crystal & space group & case & functional & remark & result \\
\hline
SnSi$_5$C$_6$ & P3m1 & - & HSE06@PBE & - & calculated width of the largest electronic gap close to E$_F$ 1.608 eV; calculated energy of the lowest unoccupied state relative to the highest occupied state 1.608 eV \\
tantalum molybdenum selenide (TaMoSe$_4$) & P$\bar{6}$m2 & neutral molybdenum vacancy (V$_{\mathrm{Mo}}$), pure-element reservoirs, 24-atom supercell & LDA & doubtful: it includes the strain energy of another functional's geometry & energy of formation 5.15 eV \\
MoN & - & (11-20) film, about 9 Å thick, with Nb for the outermost Mo & PBEsol & - & E$_{vac}$ − E$_F$ 4.03 eV \\
Sb$_2$STe$_2$ & R3m & two-dimensional crystal, 3L & PBE+D3(BJ) & - & energy of cleavage 0.59 J/m^2 \\
tantalum diselenide (TaSe$_2$) & P6$_3$/mmc & tellurium atom occupying a selenium lattice site (Te$_{\mathrm{Se}}$), site fraction 1/16 & optB88-vdW & doubtful: it includes the strain energy of another functional's geometry & ΔE$_{sub}$ 0.81 eV \\
In3AlO6 & R3 & Sn substituting for In (site 1 of 3), 1 in 12 & PW91 & doubtful: it includes the strain energy of another functional's geometry & ΔE$_{sub}$ 0.90 eV \\
intermetallic K$_2$Ba$_3$Ca$_3$ & R3m & - & PBE & - & N(E) within ~0.4 eV of E$_F$ 1.467 states/eV per atom \\
SiGe$_3$ & P$\bar{4}$m2 & - & Tersoff (force field) & - & G$_{Hill}$ 57.42 GPa; Young's modulus (Voigt–Reuss–Hill average) 139.3 GPa; mixing enthalpy (reference states: Si and Ge, both in space group Fd$\bar{3}$m) 6.123 meV per atom; Poisson's ratio from the Hill-averaged bulk and shear moduli 0.213; aggregate compressional wave velocity V$_P$ 5.816 km s⁻¹; transverse acoustic velocity v$_T$ in polycrystalline form 3.512 km s⁻¹ \\
intermetallic AlCu & - & film with its surfaces parallel to the (100) planes, thickness: approx. 9 Å & PBEsol & - & E$_{vac}$ − E$_F$ 4.09 eV \\
hafnium zirconium niobium sulfide (HfZrNbS$_6$) & Cm & two-dimensional crystal, 2L & PBE+D3(BJ) & - & calculated bandgap energy 0.00 eV \\
zinc titanium antimonide (ZnTiSb$_2$) & R3m & two-dimensional crystal, layer count 1 & PBE+D3(BJ) & doubtful & valence band maximum below the vacuum level 4.48 eV \\
gallium phosphate (GaPO$_4$) & C222$_1$ & (1 1 0)-oriented surface, t$_{film}$ = 9.9 Å & PBE+D3 & - & electron affinity χ 4.14 eV \\
(0 1 0)-oriented In$_2$Al$_2$PAs$_3$ surface & Cm & t$_{film}$ = 10.2 Å & PBEsol+D3 & - & valence band maximum below the vacuum level 5.08 eV \\
α-SnO & P4/nmm & - & r²SCAN+rVV10 & - & N(E) within ~0.4 eV of E$_F$ 0.034 states/eV per atom \\
tantalum(V) nitride (Ta$_3$N$_5$) & - & film with its surfaces parallel to the (001) planes, about 10 Å thick, with antimony in place of the outermost tantalum & PBEsol & - & valence band maximum below the vacuum level 5.03 eV \\
(0 0 1)-oriented NaCl-type tin selenide surface & - & t$_{film}$ = 11.9 Å & LDA & - & surface energy σ 0.29 J/m^2 \\